First-principles data

Mg at the Σ5 (310)[001] symmetric tilt grain boundary in fcc Rh, one solute atom per 0.91 nm²; RPBE (remark: only its sign in r2SCAN was checked against measurements); change in Griffith work of interfacial separation per solute atom (Rice-Wang, negative if embrittling), solute kept at the site where cleavage finds it: -0.07 eV